First-principles data

r²SCAN predicts that ordered Ba0.5Ca0.5(101) surface in P4/nmm, #129 (8.3 Å film) has a mean distance to the nearest neighbour of 3.917 Å, a distance between the film's outermost nuclei of 6.477 Å and a shortest distance between two atoms of 3.809 Å.
r²SCAN predicts that the (010) surface of Pd4CuIn in C2/m (7.6 Å film) has a mean distance to the nearest neighbour of 2.658 Å, a distance between the film's outermost nuclei of 5.777 Å and a shortest distance between two atoms of 2.568 Å.
r²SCAN predicts that ordered Hf0.75Zr0.25C(110) surface in P4/mmm, #123 (9.2 Å film) has a mean distance to the nearest neighbour of 2.276 Å, a distance between the film's outermost nuclei of 7.008 Å and a shortest distance between two atoms of 2.223 Å.
r²SCAN gives the (101) surface of LaNi4Si2 in I4/mcm (12.8 Å film) a mean distance to the nearest neighbour of 2.387 Å, a distance between the film's outermost nuclei of 12.05 Å and a shortest distance between two atoms of 2.278 Å.
r²SCAN predicts that RuGeSi(001) surface in P4/nmm, #129 (21.5 Å film) has a mean distance to the nearest neighbour of 2.453 Å, a distance between the film's outermost nuclei of 19.81 Å and a shortest distance between two atoms of 2.375 Å.
r²SCAN gives CuPdHf(110) surface in I4mm, #107 (14.3 Å film) a mean distance to the nearest neighbour of 2.702 Å, a distance between the film's outermost nuclei of 11.96 Å and a shortest distance between two atoms of 2.631 Å.
GGA-PBEsol gives a (11-20) film of NiF3 (about 10 Å thick, with Cl for the outermost F) a mean distance to the nearest neighbour of 1.887 Å, a height between the outermost atoms of 11.44 Å and a distance from a replaced site to the nearest atom of the rest of the film of 2.372 Å.
HSE06+D3 predicts that a free-standing 2D crystal of PtZrSe4 in C2/m, #12 (2 layers) has a mean distance to the nearest neighbour of 2.563 Å, a height between the outermost atoms of 9.776 Å and a mean spacing of the layers of 6.330 Å.